Simulation summary

crystal	symmetry	system	method	remark	result
vigezzite (calcium metaniobate)	-	hydrogen interstitial (H(i))	r2SCAN, against HSE06's band edges	-	donor level below the CBM 0.42 eV; acceptor level above the VBM 4.39 eV; depth of the deepest CTL from the closest band edge 0.42 eV; formation energy of interstitial H⁺ with the Fermi level at the valence band maximum (H2 gas reference) -2.98 eV
CeTh3Fe4Si4	P4mm, No. 99	-	hybrid DFT (HSE06)	-	calculated electronic band gap 0.00 eV
cadmium germanium nitride (CdGeN2)	I-42d, No. 122	-	hybrid DFT (HSE06)	-	calculated electronic band gap 2.03 eV
β-indium(II) selenide (0001) surface	-	-	r2SCAN+rVV10	-	γ_surf 0.13 J m⁻²
Pb15PtS32	I4, No. 79	-	hybrid DFT (HSE06)	-	formation energy -0.31 eV atom⁻¹
Zn4Ti3Ge3O16 (110) surface	P-1, No. 2	-	DFT (r2SCAN)	-	γ_surf 1.00 J m⁻²
SrCoGa6 (102) surface	P4/mmm, No. 123	spin-paired calculation	DFT (r2SCAN)	-	workfunction 4.11 eV
BaCuAl	P2_13, No. 198	-	DFT (r2SCAN)	-	volume 26.6 Å^3/atom
Y5Pd3	P6_3/mcm, No. 193	-	DFT (r2SCAN)	-	formation energy -0.67 eV atom⁻¹
trirutile zinc tantalate	-	-	r2SCANh	-	net magnetization 0.00 μB per atom
Cs3AsSe3	P213	-	r2SCAN+rVV10	-	modulus of rigidity 5 GPa; E-modulus 13 GPa
Cs6TlPb5Br18	P-1	(10-2) surface	r2SCAN+rVV10	-	γ_surf 0.28 J m⁻²
ScMgB3	R-3m, No. 166	-	r2SCAN+rVV10	-	modulus of rigidity 93 GPa; E-modulus 228 GPa
Mg11BeSnSi11As24 (1-10) surface	P1, No. 1	-	DFT (r2SCAN)	may be polar	γ_surf 0.87 J m⁻²
ordered Mg0.25Zn0.75O (10-10) surface	P6_3mc, No. 186	-	DFT (r2SCAN)	-	γ_surf 1.14 J m⁻²
Ta3Co2Ir9Cd4	Cmmm, No. 65	-	DFT (r2SCAN)	-	largest local moment 1.56 μ_B; magnetization 0.00 T; spin polarization ratio at the Fermi energy (absolute value) 0.00 %; energy gain of the FM state over the most stable alternative spin configuration -52 meV per magnetic atom